Calculated properties

amorphous InGaZnO4 generated with a cooling rate of 3 K/ps, Ga atom (bonded to 4 O; 2.68 Å from the defect) at interstitial H (charge +1; as a hydroxyl; nearest metals Zn at 2.4 Å, Zn at 2.5 Å, In at 2.7 Å, Ga at 2.7 Å and Zn at 2.8 Å) by HSE06 on r2SCAN geometries (remark: such values missed their lab check; a learned potential made the glass; includes a lasting rearrangement of the glass) -> C_Q(⁷¹Ga) 26.1 MHz